DFT results

| compound | case | method | result |
|---|---|---|---|
| H/Si(100) at a coverage of 5.1 nm⁻² (substrate initially bare with p(2×2) buckled dimers) | recoil ejection of H from the surface, 3.707 eV H recoil perpendicular to and away from the surface, outermost site, 1 H–Si surface bond, cell area 1.18 nm², 0 K, one run | r²SCAN molecular dynamics | normal kinetic energy of the H atom at 2.13 fs 2.61 eV; normal kinetic energy of the H atom at 4.93 fs 1.20 eV; normal kinetic energy of the H atom at 9.1 fs 0.53 eV; normal kinetic energy of the H atom at 15.05 fs 0.26 eV |
| Si0.5Ge0.5(100)-(2×1), with one H on each dimer atom, then modified (added HF: 2.4 per nm²) | recoil ejection of H from the surface, kick along the outward normal to the H atom, which has 1 H-Ge bond to the surface and lies 1.66 Å below the highest atom, 1.22 nm² cell at 0 K, one trajectory after a recoil of 3.349 eV | r²SCAN molecular dynamics | normal kinetic energy of the H atom at 2.25 fs 2.32 eV; normal kinetic energy of the H atom at 5.24 fs 1.01 eV; normal kinetic energy of the H atom at 9.71 fs 0.45 eV; normal kinetic energy of the H atom at 16.05 fs 0.22 eV; normal kinetic energy of the H atom at 24.2 fs 0.14 eV |